DFT results

dried a-SiO2 slab with a free OH coverage of 1.4 nm⁻² and strained Si exposed at the surface, surface O atom (bonded to Si, and to C of the adsorbate; 0.2 Å below the adsorbate-free surface's top heavy atom) beside reacted butanal (inserted into a surface Si-O bond), coverage 0.69 × 10¹⁴ cm⁻²; r2SCAN on r2SCAN+rVV10 geometries (remark: one small patch, and a learned potential made the glass; the surface is metastable, as it has a lower form; other products may be lower); net Bader charge of the oxygen atom in the ground state: -1.39 e; final-state partial charge on O from Bader analysis, including the charge of the core hole: -0.78 e
hydroxylated α-Al2O3(0001), with 15.3 bridging OH per nm², surface O atom (bonded to H and 2 Al, and to Ga of the adsorbate; donating an H bond to O; 0.2 Å above the adsorbate-free surface's top heavy atom) beside the adsorbed product of the step O-H* + GaEt3 → O-GaEt2* + C2H6, coverage 0.73 per nm²; r2SCAN on r2SCAN+rVV10 geometries (remark: the product may have lower forms); net Bader charge of the oxygen atom in the ground state: -1.47 e; final-state partial charge on O from Bader analysis, including the charge of the core hole: -0.92 e